clean Ru(0001) single-crystal surface, ordered monolayer of the sulfonic acid C10H5F17O3S (R-SO3H → RSO3* + ½ H2, R = 1H,1H,2H,2H-perfluorodecyl), 2.65 molecules per square nanometre, with 1 in the computational cell; rev-vdW-DF2 (remark: this kind of calculation missed its lab check; such changes were mostly too negative); work function shift ΔΦ on coating: -0.79 eV
bare NiAl(110), ordered monolayer of the thiol C6H6S (R-SH → RS* + ½ H2, R = phenyl), 3.46 molecules per nm², 2 per cell; optB88-vdW on rev-vdW-DF2 geometries (remark: this kind of calculation missed its lab check; such changes were mostly too negative; noisy by about 0.05 eV); work function shift ΔΦ on coating: -1.11 eV
clean Ta(110) single-crystal surface, ordered monolayer of the carboxylic acid C9H18O2 (R-COOH → RCOO* + ½ H2, R = octyl), 5.21 molecules per square nanometre, with 2 in the computational cell; r²SCAN+rVV10 on rev-vdW-DF2 geometries (remark: this kind of calculation missed its lab check; such changes were mostly too negative; a carboxylate has bent over, and binds through its carbon too); work function shift ΔΦ on coating: -1.45 eV
pristine (100) face of TiN, ordered monolayer of the alcohol C10H5F17O (R-OH → RO* + ½ H2, R = 1H,1H,2H,2H-perfluorodecyl), 3.2 molecules per square nanometre, with 2 in the computational cell; r²SCAN+rVV10 on rev-vdW-DF2 geometries (remark: this kind of calculation missed its lab check; such changes were mostly too negative); work function shift ΔΦ on coating: 1.00 eV
adsorbate-free rutile-type TiO2(110), ordered monolayer of the thiol C2H6S (R-SH → RS* + H*, R = ethyl, H* on a surface anion), 3.49 molecules per square nanometre, with 2 in the computational cell; optB88-vdW on rev-vdW-DF2 geometries (remark: this kind of calculation missed its lab check; sensitive to the slab's thickness; such changes were mostly too negative; protons moved, so the layer isn't quite the equation's product); work function shift relative to the uncoated surface, from the vacuum potential step in the absence of band bending: -1.29 eV
bare RuO2(110), ordered monolayer of the thiol C18H38S (R-SH → RS* + H*, R = octadecyl, H* on a surface anion), 2.55 molecules per nm², 1 per cell; optB88-vdW on rev-vdW-DF2 geometries (remark: this kind of calculation missed its lab check; r2SCAN+rVV10's magnetism here may be an artefact; such changes were mostly too negative; noisy by about 0.05 eV; without spin, though the layer may be magnetic); work function shift ΔΦ on coating: -0.74 eV
bare WC(0001), ending in W, ordered monolayer of the thiol C10H5F17S (R-SH → RS* + ½ H2, R = 1H,1H,2H,2H-perfluorodecyl), 2.73 molecules per square nanometre, with 1 in the computational cell; rev-vdW-DF2 (remark: this kind of calculation missed its lab check; such changes were mostly too negative); work function shift ΔΦ on coating: -1.34 eV
bare MgO(100), ordered monolayer of the phosphonic acid C4H11O3P (R-PO(OH)2 → RPO3H* + H*, R = butyl, H* on a surface anion), 4.55 molecules per nm², 2 per cell; rev-vdW-DF2 (remark: this kind of calculation missed its lab check; such changes were mostly too negative; protons moved, so the layer isn't quite the equation's product; the molecules pull a cation off the surface, and may etch it); work function shift relative to the uncoated surface, from the vacuum potential step in the absence of band bending: -0.68 eV
bare rutile GeO2(110), ordered monolayer of the carboxylic acid C11H5F17O2 (R-COOH → RCOO* + H*, R = 1H,1H,2H,2H-perfluorodecyl, H* on a surface anion), 3.74 molecules per nm², 2 per cell; rev-vdW-DF2 (remark: this kind of calculation missed its lab check; sensitive to the slab's thickness; such changes were mostly too negative); work function shift relative to the uncoated surface, from the vacuum potential step in the absence of band bending: -0.45 eV
bare Ni(111), ordered monolayer of the phosphonic acid C12H11O3P (R-PO(OH)2 → RPO3H* + ½ H2, R = biphenyl-4-yl), 3.85 molecules per nm², 2 per cell; BEEF-vdW on rev-vdW-DF2 geometries (remark: this kind of calculation missed its lab check; such changes were mostly too negative); work function shift ΔΦ on coating: -1.83 eV
pristine (10-10) face of GaN, ordered monolayer of the phosphonic acid C2H7O3P (R-PO(OH)2 → RPO3H* + H*, R = ethyl, H* on a surface anion), 2.43 molecules per square nanometre, with 2 in the computational cell; BEEF-vdW on rev-vdW-DF2 geometries (remark: this kind of calculation missed its lab check; such changes were mostly too negative; protons moved, so the layer isn't quite the equation's product); work function shift relative to the uncoated surface, from the vacuum potential step in the absence of band bending: 0.62 eV
clean Rh(111) single-crystal surface, ordered monolayer of the thiol C11H22S (R-SH → RS* + ½ H2, R = undec-10-enyl), 5.36 molecules per square nanometre, with 1 in the computational cell; rev-vdW-DF2 (remark: this kind of calculation missed its lab check; such changes were mostly too negative); work function shift ΔΦ on coating: -1.61 eV